DFT results

formula & symmetry & system & method & result \\
\hline
kappa-alumina & - & C_{O} center, Wyckoff position 4a (0.02, 0.82, 0.13) & HSE06 hybrid DFT & transition level above valence band (+4/+3) 1.80 eV; transition level below conduction band (+4/+3) 5.20 eV; transition level above valence band (+3/+1) 2.39 eV; transition level below conduction band (+3/+1) 4.60 eV; transition level above valence band (-1/-2) 4.20 eV; transition level below conduction band (-1/-2) 2.80 eV \\
Na5Hf2F13 & C2/m, No. 12 & Hf_{Na} center, Wyckoff position 2a (0, 0, 0) & HSE06 hybrid DFT & transition level above valence band (0/-1) 8.03 eV; transition level below conduction band (0/-1) 0.99 eV \\
polar orthorhombic hafnium oxide & Pca21, No. 29 & Si_{Hf}–Ti_{Hf} center & HSE06 hybrid DFT & transition level above valence band (+1/0) 0.86 eV; transition level below conduction band (+1/0) 5.22 eV; transition level above valence band (0/-1) 3.90 eV; transition level below conduction band (0/-1) 2.19 eV; transition level above valence band (-1/-2) 5.14 eV; transition level below conduction band (-1/-2) 0.95 eV \\
CdBeSe2 & Pna21, No. 33 & F_{Se} center, Wyckoff position 4a (0.11, 0.15, 0.6) & r²SCAN with HSE06 band edges & transition level above valence band (+1/-1) 1.77 eV; transition level below conduction band (+1/-1) 1.04 eV \\
scandium(III) telluride & Fddd, No. 70 & H_{i} center & HSE06 hybrid DFT & transition level above valence band (+1/-1) 0.38 eV; transition level below conduction band (+1/-1) 0.23 eV \\
SrCaF4 & R-3m & interstitial H & DD-RSH-CAM & transition level above valence band (+1/-1) 8.88 eV; transition level below conduction band (+1/-1) 4.09 eV \\
Al5As3S3 & Pmm2, No. 25 & As_{S} center, 2h site at (0.5, 0.34, 0.27) & DD-RSH-CAM & transition level above valence band (0/-1) 1.13 eV; transition level below conduction band (0/-1) 1.54 eV \\
Sr2Sn & Pnma & In on Sn's site & r²SCAN with HSE06 band edges & transition level above valence band (0/-1) 0.37 eV; transition level below conduction band (0/-1) 0.22 eV \\
diamond cubic silicon & - & In_{Si}–V_{Si} center & HSE06 hybrid DFT & transition level above valence band (+1/0) 0.35 eV; transition level below conduction band (+1/0) 0.79 eV; transition level above valence band (0/-1) 0.60 eV; transition level below conduction band (0/-1) 0.54 eV; transition level above valence band (-1/-2) 1.11 eV; transition level below conduction band (-1/-2) 0.04 eV \\
SiSeS & P21/c, No. 14 & Fe_{Si} center & HSE06 hybrid DFT & transition level above valence band (+1/0) 0.00 eV; transition level below conduction band (+1/0) 3.69 eV; transition level above valence band (0/-1) 0.90 eV; transition level below conduction band (0/-1) 2.80 eV; transition level above valence band (-1/-2) 2.84 eV; transition level below conduction band (-1/-2) 0.85 eV \\
ordered Mg0.5Cd0.5O & Cm, No. 8 & H_{i} center & r²SCAN with HSE06 band edges & transition level above valence band (+1/0) 2.36 eV; transition level below conduction band (+1/0) 0.06 eV \\
BaSi2O2N2 & Pbcn & N vacancy & HSE06 hybrid DFT & transition level above valence band (0/-1) 3.90 eV; transition level below conduction band (0/-1) 0.54 eV \\